First-principles data

[DFT-r2SCAN] ordered CaGe₀.₅Si₀.₅N₂ (I4̄), substitutional bismuth impurity at the silicon site (Bi_Si), 1/4 substitution: unit-cell parameter a = 5.349 Å, c lattice constant = 7.515 Å, mean dopant-site bond length (CN = 4) = 2.215 Å, relative change in volume per atom = 6.784 %
[DFT-r2SCAN] ZrTi₂V₂N₅ (I4/mmm), (110) slab, 6.4 Å slab: D(E) averaged from about 0.2 eV below to about 0.2 eV above E_F = 0.292 states/eV per atom, highest spin magnetic moment among all atomic sites = 1.547 μ_B